La3IrIn (Cm) by r2SCAN -> net spin moment 0.00 μB per atom
AgNiBr6 (P-1, no. 2) by r²SCAN+U+rVV10 -> net spin moment 0.00 μB per atom